We ran rev-vdW-DF2 on the dissociation NiI* → Ni* + I* on Ni/Si-terminated NiSi(111) (remark: this method puts whole depositions too far uphill) and found that its surface reaction energy ΔE, each adsorbate in its own cell is 0.10 eV.
We ran ωB97M-V//r²SCAN+rVV10 on the reaction N-H* + N-HfCl3* → (N)2HfCl2* + HCl (later ligand exchange; following N-H* + HfCl4 → N-HfCl3* + HCl; the grafted Hf is bonded to one N and three NH2 of the surface) on β-Si3N4(0001) with 6.0 NH2 and 6.0 NH per nm² (1.50 nm² cell) (remark: not checked against measurements) and found that its energy change of reaction, final state = separated products is 1.56 eV, its pre-desorption reaction energy (to adsorbed products) is 1.19 eV and its desorption energy of the volatile product is 0.37 eV.
We ran RPBE//rev-vdW-DF2 on the bond scission of adsorbed CHCHCHCCCHO that gives CHCHCHCCCO* and H* on ruthenium (10$\bar{1}$1) (remark: not checked against measurements) and found that its surface reaction energy ΔE, each adsorbate in its own cell is 0.17 eV.
When the reaction [C3H7O]* + Mo(CO)6 → [C3H7O]Mo(CO)5* + CO at a full inhibitor layer of isopropanol (bound by iPrOH → C3H7O* + ½ H2; 4.0 per nm²) on bare W(110) surface (supercell area of 1.48 nm²) is calculated with optB88-vdW//r²SCAN+rVV10 (remark: not checked against measurements), the overall energy change of reaction from isolated reactants to isolated products is 0.47 eV.